Simulation summary

formula	space group	system	theory	computed minimum direct band gap [eV]
Ga2InP3	I-4m2, No. 119	+1.5% (001) biaxial strain	TPSS	1.239